Calculated properties

IrMgLiSb in F-43m
functional: DFT (r2SCAN)
net spin moment: 0.00 μB per atom

CdF3 in Im-3
functional: DFT (PBE)
net spin moment: 0.00 μB per atom

SnPt2Li in Fm-3m
functional: DFT (r2SCAN)
net spin moment: 0.00 μB per atom

TlCrCl3 in C2/c
functional: r²SCAN+U+rVV10
net spin moment: 0.00 μB per atom

NbBr3 in Pmmn
functional: r²SCAN+D4
net spin moment: 0.00 μB per atom

LaLi3Sb2 in P-3m1
functional: DFT (r2SCAN)
net spin moment: 0.00 μB per atom

TlRe3Te4Cl2 in P-1
functional: r²SCAN+rVV10
net spin moment: 0.00 μB per atom

Ni5Fe4Ge3 in P4/mmm
functional: DFT (r2SCAN)
net spin moment: 0.00 μB per atom